[r²SCAN] CsCl-type CsBr, under biaxial strain of -2.4% in the (110) plane, other dimensions fixed: strain energy Es = 6.542 meV per atom, ⟨σ∥⟩ (tension positive) = -1.071 GPa
[WC] CuAl₅ in #164: mean density of states in a window of roughly ±0.2 eV centred on EF = 0.409 states/eV per atom
[HSE06] Hf₃Zr₂MnGaSb₂ in #38, ferromagnetic (100) sheets with alternating magnetization: mean density of states in a window of roughly ±0.4 eV centred on EF = 0.362 states/eV per atom, maximum site-projected spin moment = 4.430 Bohr magnetons, energy referenced to the solution from a ferromagnetic initial guess = 105.5 meV per Mn atom
[PBEsol+D3(BJ)] ZnAl₅ in #65, lattice parameters set to ZnGa₅ values: mean density of states in a window of roughly ±0.2 eV centred on EF = 0.401 states/eV per atom